Calculated properties

compound, symmetry, system, theory, remark, result
Y₂TeS, P6₃/mmc, "nitrogen substituting for sulfur, 1-in-8 replacement", r2SCAN+SOC, -, average DOS within approximately ±0.4 eV of the Fermi level 0.297 states/eV per atom
CrMoW₃N₅, P3m1, "tantalum substituting for tungsten (site 2 of 3), 1-in-12 replacement", DFT (r2SCAN), -, length of lattice vector a 2.841 angstrom; lattice constant c 14.04 angstrom; average bond length at the dopant site (6 nearest neighbors) 2.197 angstrom; lattice volume change on a per-atom basis 0.336 %
Cu₂MoTi₅ (100) surface, I4/mmm, film thickness 11.1 Å, BEEF-vdW, doubtful: it includes the strain energy of another functional's geometry, specific surface energy 1.95 J m-2
Co₃FeY₂ (10-10) surface, P6₃/mmc, film thickness 4.4 Å, DFT-PBEsol, -, average DOS within approximately ±0.2 eV of the Fermi level 1.252 states/eV per atom; spin polarization near the Fermi level -54.34 %; largest local magnetic moment (spin contribution) 2.516 μ_B
IrFe₃, Fm-3m, "neutral iron antisite on the iridium site, simulation box of 32 atoms", r2SCAN+rVV10, -, average DOS within approximately ±0.4 eV of the Fermi level 0.489 states/eV per atom; spin polarization near the Fermi level -29.48 %; total spin magnetic moment of the cell 77.23 μ_B; largest local magnetic moment (spin contribution) 3.054 μ_B
MnBiNbO5, P1, "Sb substituting for Bi, 1 in 4", TASK, -, total spin magnetic moment of the cell 0.000 μ_B; largest local magnetic moment (spin contribution) 4.629 μ_B
SnIr2O6, C2/m, -, r2SCAN+rVV10, -, average DOS within approximately ±0.4 eV of the Fermi level 0.551 states/eV per atom
Co₂RuTa, I4/mmm, "neutral vacancy on the tantalum sublattice, 32-atom host supercell, chemical potentials taken from the elemental phases", vdW-DF-cx, doubtful: it includes the strain energy of another functional's geometry, formation energy 4.49 eV
Pt₅IrLa₈, I-4, "neutral iridium antisite on the platinum site (site 2 of 2), simulation box of 28 atoms", HISS, -, average DOS within approximately ±0.4 eV of the Fermi level 0.637 states/eV per atom
CuRuO₄, -, "(010)-oriented film, ~9 Å slab cut parallel to {100} of the tetragonal parent structure, with N occupying the outermost O sites", hybrid DFT (HSE06), -, E_vac − E_F 6.24 eV
Ag₈Sc (110) surface, I4/mmm, film thickness 12.2 Å, DFT-PBEsol, -, E_vac − E_F 4.25 eV
CsScCdBr6, P312, "(11-20) surface, 14.0 Å film", DFT (r2SCAN), -, electron affinity χ 3.89 eV
Al₆RhIr₅ (010) surface, Cmmm, film thickness 12.7 Å, DFT (r2SCAN), -, specific surface energy 1.96 J m-2
AlCdSbS (11-20) surface, R3m, film thickness 10.6 Å, HISS, -, calculated direct band gap 2.137 eV
NiCrZnO₄, Imma, "nitrogen substituting for oxygen (next to 1 Cr, 2 Ni and 1 Zn), 1-in-16 replacement", DFT-PBEsol, -, average DOS within approximately ±0.4 eV of the Fermi level 0.396 states/eV per atom; spin polarization near the Fermi level 90.16 %; total spin magnetic moment of the cell 15 μ_B; largest local magnetic moment (spin contribution) 2.203 μ_B
HgCd₄Se₅ (11-20) surface, R3m, film thickness 8.6 Å, DFT (r2SCAN), -, average nearest-neighbor distance 2.603 angstrom; separation of the film's two opposite outermost atomic planes 7.135 angstrom; minimum atomic pair distance r_min 2.585 angstrom
Ni2InSn, Pmm2, "neutral Sn vacancy (site 3 of 3), 24-atom cell", HSEsol, -, average DOS within approximately ±0.4 eV of the Fermi level 0.411 states/eV per atom
AgF3, Im-3, "neutral Cu interstitial, 32-atom cell", DFT (r2SCAN), -, average DOS within approximately ±0.4 eV of the Fermi level 0.223 states/eV per atom
Cs₄HClBr₂, P2/m, "sulfur substituting for bromine (site 2 of 2), 1-in-8 replacement", DFT (r2SCAN), -, energy of substitution 3.06 eV
PdPtSb2, P-3m1, "(10-10) surface, 7.1 Å film", hybrid DFT (HSE06), -, average DOS within approximately ±0.2 eV of the Fermi level 0.566 states/eV per atom
SnAu (010) surface, Pnma, film thickness 10.7 Å, DFT-PBEsol, -, E_vac − E_F 4.42 eV
HgCd₅S₃Se₃, Cm, "indium substituting for cadmium (site 1 of 5), 1-in-15 replacement", DFT (r2SCAN), -, length of lattice vector a 15.72 angstrom; lattice parameter b 4.281 angstrom; lattice constant c 10.16 angstrom; average bond length at the dopant site (4 nearest neighbors) 2.587 angstrom; lattice volume change on a per-atom basis 1.034 %
RuNb₂Ta₂ (101) surface, I4/mmm, film thickness 9.4 Å, hybrid DFT (HSE06), -, E_vac − E_F 3.38 eV
Ni₃CoSc₄ (110) surface, P4/mmm, film thickness 11.0 Å, BEEF-vdW, -, magnetization M 0.00 μB per atom
Zn₃Cd₂S₄Se (100) surface, I-4m2, film thickness 7.9 Å, AM05, -, valence band maximum below the vacuum level 5.71 eV
Ca6Sn2NF, I4/mmm, "Sb substituting for Sn, 1 in 6", DFT (LDA), doubtful: it includes the strain energy of another functional's geometry, energy of substitution -0.26 eV
SnPb₅S₆ (010) surface, C2/m, film thickness 12.5 Å, DFT (r2SCAN), -, specific surface energy 0.27 J m-2
Ti₃Hf₄CN₆, R3m, -, DFT (LDA), -, average DOS within approximately ±0.4 eV of the Fermi level 0.340 states/eV per atom
TaSe₂, P-6m2, "antimony substituting for selenium (site 3 of 4), 1-in-24 replacement", vdW-DF3-opt2, doubtful: it includes the strain energy of another functional's geometry, energy of substitution 2.09 eV
TiNb2Sn, P42/mmc, "neutral Sn vacancy, 32-atom cell", DFT (r2SCAN), -, mean radial shift ⟨Δr⟩ of the defect's first neighbours (negative if inward) -0.035 angstrom; largest displacement of a host atom 0.057 angstrom
Ga₄AuCu₃Sc₄, Pm, -, PET-MAD-S 1.6 (machine-learned potential), -, average volume per atom 16.9 Å3/atom
Mo₃TaSe₇Te, P1, "phosphorus substituting for selenium (site 1 of 7), 1-in-14 replacement", HSE06+D3(BJ), -, average DOS within approximately ±0.4 eV of the Fermi level 0.274 states/eV per atom